Q: What does r2SCAN give for ScW6O12 [R-3]?
A: The ΔH_f is -2.20 eV/atom.

Q: What does r²SCAN+rVV10 give for NaHf4N5 [R-3m]?
A: The ΔH_f is -1.81 eV/atom.

Task: estimate the r²SCAN+rVV10 result for Bi4TeS5 [#10].
Answer: ΔH_f -0.34 eV/atom

Task: estimate the r²SCAN+rVV10 result for KGdO2 [#166].
Answer: ΔH_f -2.97 eV/atom